DFT results

CH3OH on Cp-precovered Ru(10-15) (1.8 Cp/nm²), cell cross-section 1.69 nm^2 by r2SCAN+rVV10//rev-vdW-DF2 (remark: the same calculation in rev-vdW-DF2 missed its lab check on clean surfaces; the clean surface's cell may differ in width) -> E_ads − E_ads(clean surface), positive if weaker 0.27 eV
atomic Al adsorbed on Mo(110) precovered with 14.3 Al per nm², 1.75 nm² cell by rev-vdW-DF2 (remark: this method missed its lab check on clean surfaces; the clean surface's cell may differ in width) -> E_ads − E_ads(clean surface), positive if weaker 0.51 eV
CHOH adsorbed on Rh(111) precovered with 1.3 acac per nm², 1.57 nm² cell, acac: acetylacetonate by RPBE//rev-vdW-DF2 (remark: the same calculation in rev-vdW-DF2 missed its lab check on clean surfaces; the clean surface's cell may differ in width) -> E_ads − E_ads(clean surface), positive if weaker -0.08 eV